Relaxed structures from a DFT study of interstitial H in amorphous In-Mg oxide (In:Mg = 5:1)

They can include metastable forms and reference structures, such as a clean host or a free molecule. Learned potentials proposed many of the starting structures, and made any amorphous part.

A periodic cell (HIn50Mg10O85, charge -1), relaxed in r2SCAN:
146
Lattice="12.3427 0 0 0 12.3427 0 0 0 12.3427" pbc="T T T"
O 12.226 9.521 0.113
In 1.708 10.59 0.088
In 5.152 3.249 0.152
Mg 1.894 1.584 0.315
O 8.588 3.877 0.316
In 5.283 0.156 0.358
O 1.604 6.292 0.39
Mg 11.265 0.639 0.459
In 4.757 9.18 0.734
O 3.836 1.629 0.752
O 3.627 4.513 0.834
O 7.289 7.384 0.889
O 0.785 12.335 0.93
O 9.277 0.439 1.023
O 6.23 10.773 0.979
In 8.267 10.991 0.965
In 10.44 4.274 1.137
O 9.339 9.256 1.066
In 7.347 5.384 1.245
Mg 1.615 4.396 1.325
O 2.632 9.447 1.605
O 4.389 7.234 1.973
O 12.241 7.495 1.966
In 2.134 7.463 2.141
In 11.342 9.395 2.075
O 6.109 4.009 2.159
O 9.351 5.873 2.167
O 1.758 2.582 2.316
Mg 8.538 7.845 2.321
O 11.908 4.523 2.575
O 5.581 0.842 2.664
O 11.483 1.476 2.808
In 4.323 5.005 2.803
In 3.543 1.587 2.943
O 10.762 11.199 2.947
O 2.226 5.479 2.965
In 9.562 0.634 3.181
O 4.902 9.865 3.18
O 8.078 11.142 3.235
In 0.424 12.177 3.166
O 2.534 12.186 3.315
O 8.717 2.504 3.369
In 11.088 6.376 3.355
O 0.624 10.011 3.537
O 10.067 8.332 3.574
In 2.845 10.182 3.627
In 6.553 2.565 3.745
O 7.13 7.459 3.689
In 0.307 2.933 3.837
In 6.108 11.511 3.816
In 5.08 7.896 3.929
O 4.396 3.174 4.057
O 2.559 8.094 4.23
In 9.546 10.18 4.512
O 4.494 5.973 4.672
O 0.148 6.832 4.901
In 9.399 3.615 5.023
In 2.175 6.017 4.955
O 7.314 4.073 5.056
O 6.737 0.879 5.168
O 9.929 5.721 5.166
O 0.448 0.638 5.288
In 8.146 6.815 5.298
O 9.623 12.298 5.291
O 1.653 3.857 5.353
In 0.607 8.986 5.376
O 11.381 3.234 5.559
O 3.675 1.132 5.712
O 5.369 10.849 5.747
O 2.26 10.367 5.813
O 8.463 8.941 5.921
In 3.524 3.18 6.09
O 5.148 8.279 6.124
O 11.053 9.999 6.069
In 2.067 0.11 6.575
In 11.428 6.37 6.639
In 11.339 12.079 6.581
In 8.215 0.689 6.716
In 5.262 0.287 6.823
In 4.928 6.27 6.773
O 8.873 2.789 6.949
O 2.815 6.136 6.883
O 7.17 6.055 6.919
In 6.702 9.604 6.899
In 0.445 3.291 7.148
In 6.934 3.783 7.093
In 3.71 9.636 7.108
O 4.866 4.189 7.304
O 0.367 8.089 7.267
In 9.813 9.133 7.718
O 6.422 1.706 7.77
O 2.266 2.528 7.812
O 7.297 11.461 7.792
O 9.934 7.035 7.894
O 0.58 11.812 7.926
O 3.603 11.771 7.948
O 9.946 0.41 8.048
O 0.093 5.174 7.984
In 1.738 6.492 8.599
Mg 7.438 6.969 8.628
O 2.734 8.495 8.647
O 7.884 8.903 8.611
O 5.238 9.71 8.586
In 9.898 2.458 8.729
O 5.447 6.629 8.826
In 0.677 9.373 8.963
O 12.005 2.366 9.055
O 10.989 10.004 9.149
O 6.93 3.911 9.187
Mg 5.035 4.744 9.477
O 10.027 4.308 9.717
Mg 0.414 0.136 9.814
O 2.89 5.129 9.803
In 10.535 6.46 9.849
In 6.848 10.559 9.798
In 6.424 1.813 9.891
In 2.554 2.966 9.912
In 4.606 8.196 9.914
Mg 9.599 12.142 9.933
O 0.305 7.357 9.962
In 3.459 11.783 10.044
O 8.623 1.59 10.213
O 8.361 6.534 10.265
O 1.54 10.738 10.294
O 5.581 12.227 10.321
O 4.606 2.943 10.35
O 2.111 1.007 10.564
In 8.112 4.548 10.722
In 11.842 3.587 10.845
O 8.632 10.723 11.013
O 11.207 12.092 11.015
H 4.977 6.315 11.079
O 6.261 8.977 11.123
Mg 10.747 10.042 11.148
O 10.317 8.065 11.205
In 8.227 8.221 11.595
O 3.449 8.32 11.618
O 1.358 3.345 11.753
O 6.301 4.839 11.758
O 11.28 5.431 11.796
In 3.394 6.113 11.777
O 6.627 1.726 12.122
In 12.238 7.346 12.112
O 3.748 11.135 12.061
Mg 8.664 1.928 12.243
O 10.831 2.503 12.309

A periodic cell (HIn50Mg10O85, charge -1), relaxed in HSE06:
146
Lattice="12.3427 0 0 0 12.3427 0 0 0 12.3427" pbc="T T T"
In 5.148 3.252 0.15
O 12.215 9.522 0.11
In 1.681 10.615 0.089
In 5.272 0.153 0.341
Mg 1.889 1.593 0.309
O 8.62 3.877 0.304
O 1.625 6.317 0.385
Mg 11.26 0.637 0.451
O 3.838 1.629 0.75
O 3.645 4.526 0.843
In 4.718 9.203 0.759
O 0.779 0.004 0.934
O 7.327 7.326 0.893
O 6.215 10.77 0.946
O 9.268 0.436 1.026
In 8.253 10.991 0.964
In 10.466 4.292 1.116
O 9.315 9.26 1.061
Mg 1.637 4.407 1.321
In 7.372 5.34 1.264
O 2.61 9.462 1.592
O 4.387 7.283 1.98
O 12.237 7.501 1.953
In 2.141 7.471 2.136
In 11.33 9.394 2.065
O 6.109 4.006 2.189
O 9.37 5.852 2.177
O 1.758 2.594 2.312
Mg 8.541 7.83 2.323
O 11.909 4.533 2.57
O 5.565 0.837 2.688
O 11.486 1.47 2.839
In 4.324 4.993 2.819
In 3.534 1.584 2.925
O 10.753 11.192 2.94
O 2.241 5.493 2.961
In 9.566 0.629 3.186
O 4.888 9.885 3.198
O 8.066 11.147 3.235
In 0.415 12.176 3.184
O 2.523 12.194 3.33
O 8.704 2.475 3.417
In 11.091 6.382 3.351
O 0.616 10.022 3.541
O 10.07 8.34 3.561
In 2.833 10.185 3.617
O 7.145 7.47 3.706
In 6.542 2.551 3.769
In 0.301 2.955 3.821
In 6.108 11.522 3.84
In 5.101 7.91 3.919
O 4.375 3.156 4.062
O 2.527 8.102 4.211
In 9.546 10.183 4.506
O 4.5 5.997 4.651
In 2.173 6.032 4.944
O 0.143 6.839 4.893
In 9.39 3.614 5.042
O 7.307 4.039 5.082
O 6.724 0.878 5.192
O 9.925 5.726 5.17
O 0.439 0.583 5.295
O 1.649 3.864 5.341
In 8.162 6.841 5.312
O 9.612 12.283 5.301
In 0.612 8.993 5.37
O 11.379 3.228 5.548
O 3.659 1.134 5.779
O 2.283 10.341 5.816
O 5.39 10.856 5.76
O 8.467 8.954 5.915
In 3.501 3.176 6.096
O 5.153 8.286 6.118
O 11.047 9.998 6.07
In 2.061 0.061 6.56
In 11.438 6.396 6.63
In 11.327 12.074 6.593
In 8.209 0.683 6.723
In 5.255 0.277 6.846
In 4.938 6.274 6.751
O 7.175 6.061 6.907
O 2.827 6.161 6.858
In 6.709 9.612 6.898
O 8.863 2.782 6.962
In 0.434 3.312 7.137
In 6.922 3.772 7.105
In 3.717 9.614 7.126
O 4.862 4.197 7.275
O 0.388 8.101 7.253
In 9.823 9.137 7.716
O 6.407 1.698 7.787
O 2.25 2.602 7.828
O 7.294 11.463 7.8
O 0.107 5.197 7.945
O 9.967 7.05 7.896
O 0.574 11.85 7.92
O 3.597 11.741 7.957
O 9.936 0.418 8.055
In 1.755 6.478 8.582
Mg 7.43 6.978 8.62
O 7.899 8.905 8.58
O 5.253 9.695 8.585
In 9.885 2.471 8.732
O 2.745 8.476 8.66
O 5.444 6.624 8.805
O 11.977 2.418 9.035
In 0.686 9.321 8.989
O 11.018 9.97 9.145
O 6.913 3.909 9.192
Mg 5.011 4.742 9.449
O 10.016 4.315 9.73
Mg 0.422 0.096 9.814
O 2.878 5.131 9.797
In 10.53 6.459 9.848
In 6.865 10.556 9.794
In 6.411 1.812 9.897
In 2.552 2.966 9.91
In 4.649 8.185 9.915
O 0.31 7.335 9.958
In 3.451 11.78 10.044
Mg 9.593 12.18 9.953
O 8.616 1.616 10.219
O 8.362 6.529 10.248
O 1.541 10.715 10.293
O 5.574 12.22 10.319
O 4.598 2.95 10.354
O 2.108 1.001 10.549
In 8.098 4.552 10.719
In 11.839 3.579 10.842
H 4.979 6.261 11.045
O 8.634 10.761 11.003
O 11.211 12.093 11.009
O 6.319 8.958 11.09
Mg 10.732 10.038 11.131
O 10.313 8.051 11.209
In 8.23 8.182 11.611
O 3.517 8.303 11.617
O 1.362 3.345 11.732
O 6.327 4.813 11.796
O 11.305 5.428 11.787
In 3.406 6.106 11.768
O 6.611 1.721 12.12
In 12.243 7.345 12.106
O 3.723 11.149 12.06
Mg 8.654 1.931 12.25
O 10.856 2.508 12.32

A periodic cell (HIn50Mg10O85, charge -1), relaxed in r2SCAN:
146
Lattice="12.3427 0 0 0 12.3427 0 0 0 12.3427" pbc="T T T"
In 5.097 3.233 0.115
O 12.262 9.527 0.132
In 1.722 10.639 0.139
Mg 1.922 1.597 0.302
In 5.511 0.099 0.391
O 8.434 4.015 0.385
O 1.664 6.289 0.385
Mg 11.248 0.669 0.469
In 4.683 8.983 0.572
O 3.902 1.478 0.698
O 8.085 6.922 0.809
In 7.971 11.171 0.795
O 0.799 0.01 0.947
O 3.518 4.34 0.897
O 9.276 9.528 0.921
O 9.278 0.479 1.002
In 10.429 4.242 1.13
Mg 1.511 4.409 1.341
O 6.543 9.279 1.52
O 2.693 9.361 1.538
In 7.539 5.376 1.978
O 4.371 7.112 1.956
O 12.182 7.488 1.968
In 11.236 9.388 2.007
O 6.049 3.993 2.125
In 2.093 7.413 2.152
Mg 8.202 8.305 2.213
O 1.76 2.541 2.272
H 6.111 9.667 2.318
O 12.035 4.55 2.446
O 5.564 0.816 2.739
O 11.462 1.462 2.789
In 4.258 4.943 2.823
O 9.429 5.083 2.843
In 3.538 1.542 2.878
O 2.192 5.459 3.003
O 10.758 11.164 2.995
In 9.524 0.579 3.138
In 0.398 12.165 3.195
O 7.98 11.065 3.265
O 2.511 12.168 3.327
O 8.593 2.368 3.426
In 11.075 6.369 3.387
O 9.88 8.292 3.407
O 4.927 9.908 3.36
O 7.064 7.125 3.495
O 0.634 9.969 3.496
In 2.837 10.166 3.596
In 6.493 2.545 3.801
In 0.308 2.956 3.776
In 4.992 7.831 3.915
In 6.095 11.597 4.022
O 4.352 3.125 4.056
O 2.637 8.076 4.194
In 9.519 10.17 4.506
O 4.46 5.915 4.697
In 9.395 3.73 4.837
O 0.155 6.88 4.905
O 7.293 4.141 5.003
In 2.156 6.003 4.994
In 8.139 6.809 5.215
O 0.438 0.617 5.312
O 6.687 0.916 5.268
O 9.967 5.835 5.299
O 9.608 12.269 5.284
O 11.368 3.305 5.441
O 1.657 3.844 5.35
In 0.594 9.02 5.38
O 3.711 1.12 5.811
O 8.409 8.887 5.824
O 2.248 10.369 5.794
O 5.294 10.883 5.87
In 3.522 3.168 6.109
O 5.179 8.259 6.093
O 11.014 9.974 6.067
In 2.07 0.11 6.6
In 11.324 12.081 6.599
In 8.256 0.765 6.702
In 11.449 6.427 6.706
In 4.941 6.258 6.779
O 8.909 2.888 6.887
O 2.832 6.139 6.915
O 7.171 6.08 6.872
In 6.722 9.627 6.85
In 5.283 0.311 6.995
In 0.382 3.298 7.103
In 7.001 3.848 7.109
In 3.728 9.673 7.071
O 4.908 4.175 7.306
O 0.384 8.131 7.274
In 9.846 9.145 7.749
O 7.289 11.51 7.736
O 6.503 1.781 7.797
O 2.219 2.552 7.809
O 0.582 11.778 7.939
O 9.957 0.486 8.025
O 0.151 5.189 7.974
O 9.939 7.065 7.975
O 3.578 11.768 8.011
O 7.894 8.936 8.531
O 5.285 9.744 8.539
In 1.786 6.488 8.65
Mg 7.512 6.987 8.553
O 2.786 8.513 8.627
In 9.8 2.581 8.757
O 5.502 6.575 8.85
O 11.937 2.432 8.998
In 0.703 9.371 8.99
O 11.024 10.042 9.167
O 7.014 3.967 9.291
Mg 5.046 4.663 9.453
In 6.888 10.598 9.739
Mg 0.45 0.071 9.84
O 9.976 4.362 9.828
O 2.991 5.141 9.844
In 4.692 8.208 9.774
In 6.492 1.853 9.898
In 2.529 2.925 9.882
In 10.479 6.429 9.925
Mg 9.663 12.18 9.902
O 0.354 7.359 9.965
In 3.518 11.788 10.108
O 8.654 1.551 10.215
O 4.572 2.833 10.277
O 8.309 6.655 10.251
O 1.606 10.697 10.347
O 5.619 12.25 10.279
O 2.116 0.963 10.596
In 11.793 3.616 10.813
O 8.656 10.73 10.875
In 7.707 4.896 11.026
O 11.244 12.104 11.033
O 6.293 8.984 11.116
O 10.381 8.084 11.21
Mg 10.738 10.078 11.19
O 5.596 5.117 11.482
O 3.656 7.889 11.481
In 8.297 8.305 11.609
O 1.324 3.331 11.686
In 3.52 5.868 11.815
O 11.296 5.447 11.872
O 6.651 1.92 12.062
In 12.296 7.344 12.099
O 3.903 10.942 12.073
Mg 8.68 2.029 12.216
O 10.762 2.534 12.294

A periodic cell (HIn50Mg10O85, charge -1), relaxed in HSE06:
146
Lattice="12.3427 0 0 0 12.3427 0 0 0 12.3427" pbc="T T T"
In 5.094 3.235 0.113
O 12.248 9.523 0.13
In 1.71 10.637 0.138
Mg 1.927 1.594 0.293
In 5.516 0.095 0.37
O 8.441 4.037 0.368
O 1.67 6.302 0.388
Mg 11.252 0.673 0.464
In 4.661 8.983 0.584
O 3.914 1.476 0.698
O 8.06 6.935 0.83
In 7.973 11.191 0.779
O 0.804 0.007 0.941
O 3.529 4.348 0.899
O 9.241 9.532 0.912
O 9.284 0.49 1.007
In 10.435 4.261 1.115
Mg 1.522 4.416 1.353
O 6.5 9.279 1.53
O 2.678 9.362 1.532
In 7.55 5.378 1.983
O 4.357 7.123 1.974
O 12.171 7.495 1.961
In 11.211 9.386 1.992
O 6.056 4.012 2.142
In 2.095 7.412 2.155
Mg 8.172 8.321 2.223
O 1.764 2.546 2.269
H 6.076 9.675 2.323
O 12.033 4.556 2.439
O 5.556 0.818 2.767
O 11.477 1.451 2.808
In 4.258 4.94 2.833
O 9.44 5.085 2.828
In 3.537 1.538 2.866
O 2.199 5.464 3.007
O 10.756 11.155 2.988
In 9.538 0.579 3.141
In 0.399 12.157 3.206
O 7.978 11.066 3.278
O 2.51 12.168 3.328
In 11.068 6.381 3.383
O 9.875 8.307 3.393
O 4.913 9.911 3.386
O 8.596 2.352 3.457
O 7.063 7.123 3.515
O 0.635 9.978 3.512
In 2.83 10.165 3.592
In 6.491 2.534 3.812
In 0.303 2.971 3.76
In 4.988 7.834 3.918
In 6.1 11.596 4.028
O 4.343 3.112 4.055
O 2.623 8.077 4.182
In 9.52 10.175 4.507
O 4.458 5.925 4.691
In 9.39 3.727 4.851
O 0.148 6.891 4.897
O 7.294 4.109 5.018
In 2.153 6.012 4.99
In 8.141 6.829 5.228
O 0.437 0.56 5.311
O 6.683 0.909 5.282
O 1.655 3.848 5.34
O 9.961 5.846 5.293
O 9.607 12.265 5.29
O 11.368 3.302 5.43
In 0.596 9.031 5.382
O 8.401 8.896 5.809
O 2.27 10.344 5.804
O 3.692 1.124 5.868
O 5.311 10.882 5.878
In 3.505 3.167 6.111
O 5.183 8.256 6.098
O 11 9.976 6.078
In 2.067 0.065 6.59
In 11.317 12.084 6.609
In 8.251 0.755 6.705
In 11.453 6.453 6.694
In 4.946 6.255 6.77
O 8.894 2.88 6.896
O 7.176 6.075 6.868
O 2.84 6.154 6.899
In 6.73 9.63 6.851
In 5.28 0.301 6.999
In 0.378 3.326 7.094
In 6.988 3.835 7.11
In 3.743 9.657 7.084
O 4.905 4.176 7.283
O 0.396 8.144 7.262
O 7.287 11.507 7.74
O 6.49 1.768 7.807
O 2.208 2.627 7.824
In 9.863 9.151 7.761
O 0.167 5.219 7.93
O 0.579 11.826 7.935
O 9.946 0.489 8.027
O 9.968 7.079 7.98
O 3.583 11.74 8.018
Mg 7.507 6.99 8.549
O 7.915 8.936 8.509
O 5.303 9.726 8.542
In 1.804 6.466 8.64
O 2.804 8.491 8.636
In 9.788 2.599 8.751
O 5.503 6.568 8.84
O 11.905 2.494 8.969
In 0.722 9.309 9.018
O 11.072 10.006 9.167
O 7.004 3.959 9.286
Mg 5.04 4.658 9.45
In 6.904 10.599 9.734
Mg 0.469 0.014 9.847
O 9.976 4.373 9.828
O 2.995 5.144 9.85
In 4.723 8.197 9.776
In 6.484 1.851 9.898
In 2.533 2.911 9.88
In 10.464 6.428 9.928
Mg 9.663 12.224 9.918
O 0.372 7.333 9.97
In 3.521 11.774 10.108
O 8.653 1.584 10.216
O 4.566 2.833 10.28
O 8.298 6.648 10.252
O 1.614 10.666 10.348
O 5.619 12.244 10.28
O 2.125 0.944 10.584
In 11.785 3.61 10.808
O 8.669 10.762 10.852
In 7.689 4.888 11.011
O 11.252 12.108 11.028
O 6.33 8.988 11.096
O 10.374 8.073 11.211
Mg 10.732 10.078 11.164
O 5.593 5.104 11.478
O 3.712 7.865 11.483
In 8.294 8.287 11.624
O 1.322 3.315 11.654
In 3.512 5.858 11.808
O 11.308 5.444 11.865
O 6.646 1.935 12.053
In 12.294 7.338 12.099
O 3.894 10.934 12.069
Mg 8.678 2.044 12.22
O 10.768 2.546 12.302

A periodic cell (In50Mg10O85), relaxed in r2SCAN:
145
Lattice="12.3427 0 0 0 12.3427 0 0 0 12.3427" pbc="T T T"
In 5.175 3.228 0.14
O 12.271 9.482 0.106
In 1.706 10.609 0.086
In 5.295 0.127 0.271
Mg 1.918 1.575 0.324
O 8.399 4.057 0.369
O 1.722 6.26 0.352
Mg 11.274 0.678 0.478
O 3.861 1.552 0.728
In 4.777 9.186 0.747
In 8.287 11.092 0.775
O 3.573 4.33 0.899
O 9.386 9.389 0.938
O 0.806 12.325 0.931
O 7.575 7.314 0.992
O 6.273 10.794 0.96
O 9.243 0.513 1.067
In 10.405 4.216 1.168
Mg 1.554 4.381 1.324
O 2.655 9.351 1.517
In 7.481 5.507 1.894
O 4.427 7.035 1.95
O 12.248 7.444 1.956
In 11.336 9.354 2.038
O 6.109 3.992 2.129
In 2.159 7.37 2.12
O 1.811 2.518 2.32
O 12.022 4.511 2.48
Mg 8.248 8.469 2.455
O 5.625 0.754 2.63
O 11.565 1.475 2.715
O 9.4 5.271 2.709
In 3.587 1.5 2.922
In 4.278 4.874 2.853
O 10.752 11.183 2.932
O 2.21 5.419 3.006
O 4.925 9.706 3.053
In 0.469 12.139 3.146
In 9.7 0.683 3.181
O 7.949 10.443 3.201
O 2.586 12.092 3.286
O 8.705 2.44 3.372
In 11.118 6.353 3.385
O 10.02 8.284 3.475
O 0.632 9.954 3.501
O 7.095 7.173 3.605
In 2.868 10.091 3.573
In 6.567 2.48 3.739
In 6.145 11.372 3.718
In 0.365 2.949 3.806
In 5.019 7.758 3.924
O 4.432 3.068 4.073
O 2.665 8.033 4.177
In 9.591 10.148 4.526
O 4.463 5.854 4.731
In 9.421 3.702 4.912
O 0.181 6.854 4.925
O 7.311 4.067 5.002
In 2.184 5.986 4.999
O 6.77 0.757 5.092
O 0.456 0.558 5.226
O 9.604 12.26 5.218
O 10.005 5.76 5.298
In 8.184 6.767 5.282
O 1.679 3.834 5.381
In 0.589 8.998 5.382
O 11.395 3.195 5.484
O 5.332 10.77 5.643
O 3.671 1.102 5.74
O 2.272 10.298 5.783
O 8.494 8.845 5.887
In 3.538 3.141 6.133
O 5.18 8.211 6.097
O 11.055 10.011 6.082
In 2.077 0.034 6.532
In 11.334 12.114 6.57
In 8.228 0.716 6.66
In 11.489 6.398 6.721
In 5.301 0.21 6.76
In 4.942 6.233 6.82
In 6.732 9.586 6.803
O 8.891 2.829 6.885
O 7.183 6.03 6.913
O 2.827 6.165 6.937
In 6.966 3.792 7.078
In 3.722 9.572 7.085
In 0.413 3.278 7.151
O 4.894 4.16 7.336
O 0.369 8.13 7.279
O 6.436 1.704 7.692
In 9.868 9.12 7.74
O 7.239 11.469 7.682
O 2.257 2.603 7.866
O 3.626 11.701 7.912
O 0.582 11.895 7.905
O 9.921 0.438 7.997
O 0.153 5.164 8.031
O 9.956 7.033 7.968
O 7.918 8.936 8.547
O 5.3 9.686 8.514
Mg 7.502 6.991 8.585
In 9.787 2.538 8.741
In 1.836 6.422 8.717
O 2.796 8.467 8.697
O 5.507 6.565 8.892
O 11.908 2.401 9.03
In 0.695 9.292 9.019
O 6.99 3.851 9.235
O 11.03 10.031 9.168
Mg 5.059 4.642 9.489
In 6.911 10.552 9.722
Mg 0.438 0.094 9.82
In 6.457 1.763 9.832
O 9.918 4.321 9.835
In 2.561 2.936 9.949
O 3.053 5.143 9.942
In 10.5 6.394 9.911
In 4.725 8.209 9.851
Mg 9.68 12.168 9.898
O 0.354 7.309 9.976
In 3.476 11.761 10.001
O 8.622 1.529 10.205
O 4.61 2.79 10.313
O 8.318 6.599 10.276
O 1.563 10.697 10.283
O 5.612 12.183 10.31
O 2.127 0.954 10.578
In 11.769 3.578 10.838
In 7.801 4.752 10.887
O 8.665 10.786 10.937
O 6.365 8.988 11.114
O 11.242 12.1 11.051
O 10.373 8.036 11.203
Mg 10.768 10.031 11.175
O 5.699 5.069 11.485
O 3.808 7.974 11.636
In 8.298 8.22 11.641
O 1.292 3.286 11.728
O 11.28 5.409 11.874
In 3.683 5.943 11.926
O 3.787 10.998 12
O 6.638 1.762 12.092
In 12.321 7.288 12.11
Mg 8.645 2.025 12.222
O 10.699 2.517 12.308
